{"formula": "(010) Ba3LaO4 surface", "sg": "C2/m", "case": "thickness t = 3.8 Å", "xc": "HSE", "computed VBM–CBM gap [eV]": 0.00}
{"formula": "CuBSSe", "sg": "Cc", "xc": "HISS", "computed VBM–CBM gap [eV]": 2.80}
{"formula": "Hf3CoGe2", "sg": "Pnma", "xc": "GGA-PBEsol", "computed VBM–CBM gap [eV]": 0.00}
{"formula": "Ni3CuAl2", "sg": "P4/mmm", "case": "(110) surface, 6.1 Å film", "xc": "HSE", "computed VBM–CBM gap [eV]": 0.00}
{"formula": "FePt3Ga", "sg": "C2/c", "xc": "HSE", "computed VBM–CBM gap [eV]": 0.00}
{"formula": "BaN6", "sg": "P21/m", "case": "(010) surface, 4.3 Å film", "xc": "MS1", "computed VBM–CBM gap [eV]": 4.03}
{"formula": "MgPb2S3", "sg": "P-3m1", "case": "(10-10) surface, 13.8 Å film", "xc": "GW (G0W0 from PBEsol)", "computed VBM–CBM gap [eV]": 1.79}
{"formula": "(110) VW2GeSi5 surface", "sg": "I4mm", "case": "thickness t = 6.8 Å", "xc": "HSE", "computed VBM–CBM gap [eV]": 0.00}
{"formula": "Mn3Ga2Al", "sg": "Cmmm", "case": "(010) surface, 11.4 Å film", "xc": "HSE", "computed VBM–CBM gap [eV]": 0.00}
{"formula": "(010) NiCu5 surface", "sg": "Amm2", "case": "thickness t = 6.3 Å", "xc": "HSE", "computed VBM–CBM gap [eV]": 0.00}
{"formula": "(100) HfTaSi surface", "sg": "P4/nmm", "case": "thickness t = 7.6 Å", "xc": "HISS", "computed VBM–CBM gap [eV]": 0.00}
{"formula": "(100) Ta2VO6 surface", "sg": "P42/mnm", "case": "thickness t = 9.5 Å", "xc": "GGA-PBEsol", "remark": "not the ground state", "computed VBM–CBM gap [eV]": 0.00}
{"formula": "Ba2InPbP", "case": "(010)-cut slab, ca. 10 Å thick, in the ordered crystal's own setting", "xc": "HSE", "computed VBM–CBM gap [eV]": 0.44}
{"formula": "La2Pd2Zn", "sg": "C2/m", "xc": "HSE", "computed VBM–CBM gap [eV]": 0.00}
{"formula": "(100) AgCuTeO surface", "sg": "P4/nmm", "case": "thickness t = 3.8 Å", "xc": "SG4", "computed VBM–CBM gap [eV]": 0.00}
{"formula": "Rb2In2PoTe", "sg": "P-1", "xc": "r²SCAN", "computed VBM–CBM gap [eV]": 0.00}
{"formula": "InGaPAs", "sg": "Pmm2", "xc": "LDA", "remark": "doubtful: the gap is so narrow that the bands may be crossed or inverted", "computed VBM–CBM gap [eV]": 0.14}
{"formula": "MnTe2S6", "sg": "C2/m", "case": "isolated sheet, layer number N = 1", "xc": "HSEsol", "computed VBM–CBM gap [eV]": 0.20}
{"formula": "(010) ordered Mg0.5Cd0.5Se surface", "sg": "Cm", "case": "thickness t = 6.4 Å", "xc": "HISS+SOC", "computed VBM–CBM gap [eV]": 3.27}
{"formula": "NiRhAl4", "sg": "P4/mmm", "xc": "HSE", "computed VBM–CBM gap [eV]": 0.00}
{"formula": "Ti4NiPt", "sg": "P4/mmm", "xc": "AM05", "computed VBM–CBM gap [eV]": 0.00}
{"formula": "(11-20) Be2Hf surface", "sg": "P6/mmm", "case": "thickness t = 15.1 Å", "xc": "GGA-PBEsol", "computed VBM–CBM gap [eV]": 0.00}
{"formula": "Sr2Pt3Zn6", "case": "(10-10)-cut slab, thickness ≈ 13 Å, indices referred to the ordered cell, Au substituted for the outermost Pt", "xc": "r²SCAN-L", "computed VBM–CBM gap [eV]": 0.00}
{"formula": "Ac2Cd2AsPO2", "sg": "Imma", "xc": "DD-r²SCANH", "computed VBM–CBM gap [eV]": 2.05}
{"formula": "Cs2NaTiCl6", "sg": "Fm-3m", "xc": "vdW-DF2", "computed VBM–CBM gap [eV]": 0.00}
{"formula": "FeCoPI", "sg": "Pmm2", "case": "isolated sheet, 3-layer", "xc": "r²SCAN", "computed VBM–CBM gap [eV]": 0.00}
{"formula": "Mg4Ag3Ga", "sg": "P4/mmm", "xc": "GGA-PBEsol", "computed VBM–CBM gap [eV]": 0.00}
{"formula": "MgLaPd4In2", "sg": "R-3m", "case": "(11-20) surface, 11.3 Å film", "xc": "r²SCAN", "computed VBM–CBM gap [eV]": 0.00}
{"formula": "Mg3SSe2", "sg": "Cc", "xc": "N12-SX", "computed VBM–CBM gap [eV]": 4.11}
{"formula": "ZrTiCoNiGe2", "sg": "Pm", "xc": "HSE", "computed VBM–CBM gap [eV]": 0.00}
{"formula": "Pb2CN2Br2", "sg": "C2/m", "xc": "r²SCAN", "computed VBM–CBM gap [eV]": 2.71}
{"formula": "NbCuTe2", "sg": "P21/m", "xc": "r²SCAN", "computed VBM–CBM gap [eV]": 0.00}